DFT results

Task: estimate the PET-MAD-S 1.6 (machine-learned potential) result for ordered Ba0.5Sr0.5TiO3 (R3m, #160) (-3% biaxial strain in the (0001) plane).
Answer: energy relative to the unstrained structure 24.86 meV atom⁻¹ and mean in-plane stress σ_∥ (positive = tensile) -11.37 GPa

Q: What does MACE-MPA-0 (machine-learned potential) give for a sheet of Ge2Bi3SbTe8 (-3% biaxial strain in its plane)?
A: The energy relative to the unstrained structure is 11.90 meV atom⁻¹ and the mean in-plane 2D stress (positive = tensile) is -2.829 N/m.

Task: estimate the GFN1-xTB (tight binding) result for SiGe (Pm) (+0.8% uniaxial strain along [010]).
Answer: energy relative to the unstrained structure 0.499 meV atom⁻¹ and uniaxial tensile stress (negative in compression) 0.855 GPa

Task: estimate the PBE+D3(BJ) result for ordered BiSbSe1.5Te1.5 (Cm, #8) (-2% uniaxial strain along [010]).
Answer: energy relative to the unstrained structure 2.139 meV atom⁻¹ and uniaxial tensile stress (negative in compression) -1.149 GPa

Q: What does SevenNet-0 (machine-learned potential) give for BaPbTi2O6 (I4mm, #107) (-1% biaxial strain in the (110) plane)?
A: The energy relative to the unstrained structure is 0.855 meV atom⁻¹ and the mean in-plane stress σ_∥ (positive = tensile) is -0.958 GPa.

Task: estimate the GFN1-xTB (tight binding) result for Ti2VCN2 (P-3m1) (+1.6% uniaxial strain along [0001]).
Answer: energy relative to the unstrained structure 2.263 meV atom⁻¹ and uniaxial tensile stress (negative in compression) 4.705 GPa

Task: estimate the PET-OMat-S+D3(BJ) (machine-learned potential) result for BiSbSeTe2 (R3m, #160) (+1.2% biaxial strain in the (0001) plane).
Answer: energy relative to the unstrained structure 2.191 meV atom⁻¹ and mean in-plane stress σ_∥ (positive = tensile) 0.905 GPa

Q: What does MACE-MPA-0 (machine-learned potential) give for MgGeO3 (R32, #155) (-1.6% biaxial strain in the (11-20) plane)?
A: The energy relative to the unstrained structure is 5.337 meV atom⁻¹ and the mean in-plane stress σ_∥ (positive = tensile) is -5.496 GPa.

Task: estimate the GGA-PBEsol result for antifluorite K2O (+1.6% uniaxial strain along [111], other dimensions held).
Answer: energy relative to the unstrained structure 0.523 meV atom⁻¹ and uniaxial tensile stress (negative in compression) 0.641 GPa

Q: What does bond-order (force field) give for ordered Cd0.5Zn0.5Te (P3m1, #156) (+1.5% uniaxial strain along [11-20], other dimensions held)?
A: The energy relative to the unstrained structure is 1.634 meV atom⁻¹ and the uniaxial tensile stress (negative in compression) is 1.076 GPa.

Q: What does GGA-PBE give for ordered In0.5Al0.5As0.5Sb0.5 (R3m, #160) (-3.6% biaxial strain in the (0001) plane)?
A: The energy relative to the unstrained structure is 27.09 meV atom⁻¹ and the mean in-plane stress σ_∥ (positive = tensile) is -4.286 GPa.

Task: estimate the GGA-PBE result for ZrPbS (P4/nmm, #129) (-4.5% biaxial strain in the (001) plane, other dimensions held) (remark: doubtful: it includes the strain energy of another functional's geometry).
Answer: energy relative to the unstrained structure 127.0 meV atom⁻¹

Q: What does Stillinger-Weber (force field) give for ordered Cd0.6Hg0.4S0.6Se0.4 (R3m, #160) (-1% biaxial strain in the (0001) plane)?
A: The energy relative to the unstrained structure is 1.935 meV atom⁻¹ and the mean in-plane stress σ_∥ (positive = tensile) is -1.206 GPa.

Q: What does GGA-PBE give for AgCrSeTe (R3m, #160) (+3% biaxial strain in the (0001) plane) (remark: doubtful: it includes the strain energy of another functional's geometry)?
A: The energy relative to the unstrained structure is -4.299 meV atom⁻¹.

Q: What does SevenNet-0 (machine-learned potential) give for ordered Hf0.5Ti0.5O2 (C2/m, #12) (+3% uniaxial strain along [010], other dimensions held)?
A: The energy relative to the unstrained structure is 10.46 meV atom⁻¹ and the uniaxial tensile stress (negative in compression) is 8.241 GPa.

Task: estimate the Vashishta (force field) result for beta-cristobalite SiO2 (Fd-3m, #227) (+3.6% uniaxial strain along [001]).
Answer: energy relative to the unstrained structure 3.216 meV atom⁻¹ and uniaxial tensile stress (negative in compression) 1.690 GPa

Q: What does Stillinger-Weber (force field) give for CdZn3S4 (Pm) (-0.8% biaxial strain in the (100) plane)?
A: The energy relative to the unstrained structure is 1.196 meV atom⁻¹ and the mean in-plane stress σ_∥ (positive = tensile) is -1.127 GPa.

Q: What does PET-OMat-S+D3(BJ) (machine-learned potential) give for Mo4SSe7 (P3m1) (+1% biaxial strain in the (0001) plane)?
A: The energy relative to the unstrained structure is 2.660 meV atom⁻¹ and the mean in-plane stress σ_∥ (positive = tensile) is 2.138 GPa.

Q: What does PBE+D3(BJ) give for AgLiS (Cmcm, #63) (+2% biaxial strain in the (010) plane, other dimensions held)?
A: The energy relative to the unstrained structure is 2.431 meV atom⁻¹ and the mean in-plane stress σ_∥ (positive = tensile) is 1.131 GPa.

Task: estimate the MACE-MPA-0+D3(BJ) (machine-learned potential) result for H2TeO4 (P212121) (-0.75% biaxial strain in the (001) plane).
Answer: energy relative to the unstrained structure 0.173 meV atom⁻¹ and mean in-plane stress σ_∥ (positive = tensile) -0.319 GPa

Q: What does WC give for ZrBeSi (P63/mmc, #194) (-0.75% biaxial strain in the (10-10) plane)?
A: The energy relative to the unstrained structure is 1.646 meV atom⁻¹ and the mean in-plane stress σ_∥ (positive = tensile) is -2.363 GPa.

Task: estimate the PET-OMat-S+D3(BJ) (machine-learned potential) result for YTaO4 (P21, #4) (-2% biaxial strain in the (001) plane).
Answer: energy relative to the unstrained structure 10.63 meV atom⁻¹ and mean in-plane stress σ_∥ (positive = tensile) -7.258 GPa

Q: What does PET-OMat-S (machine-learned potential) give for ordered CdS0.5Se0.5 (I212121, #24) (+2% biaxial strain in the (001) plane, other dimensions held)?
A: The energy relative to the unstrained structure is 6.872 meV atom⁻¹ and the mean in-plane stress σ_∥ (positive = tensile) is 1.883 GPa.

Q: What does PET-OMAD-S (machine-learned potential) give for MgCd4Se5 (I-4m2) (-1% uniaxial strain along [110])?
A: The energy relative to the unstrained structure is 0.187 meV atom⁻¹ and the uniaxial tensile stress (negative in compression) is -0.219 GPa.